tetragonal ZnHgCdMgTe₄ (I4̄)
functional: DFT (PBE)
formation energy referenced to the I4̄ phases of MgCd₂ZnTe₄ and MgHg₂ZnTe₄: 0.167 meV per atom